First-principles data

Crystal  Space group  Case  Theory  Remark  Total energy with respect to the Fmm2 structure [meV/atom]
tantalum(IV) sulfide (TaS2)  Fmm2  relaxed from Cmm2  HSEsol  doubtful: it includes the strain energy of another functional's geometry  -2.31